Compound; Symmetry; Theory; Remark; Result
orthorhombic Sr2Pt2Al; Immm; OFR2; -; density of states within about 0.2 eV of the Fermi level 0.424 states/eV per atom
monoclinic Sr2MgAlIn2; Cm; AM05; -; volume 28.3 Å³/atom
rhombohedral Sr2RhGa; R3m; SevenNet-l3i5 (machine-learned potential); -; "shear modulus (Hill average) 5.49 GPa; Young's modulus (Hill average) 14.96 GPa; elastic constant C11 55.99 GPa; elastic constant C12 43.69 GPa; elastic constant C13 4.32 GPa; elastic constant C33 11.91 GPa"
tetragonal CrCoNi2; P4/mmm; DFT-LDA; doubtful; net magnetic moment 0.30 μB/atom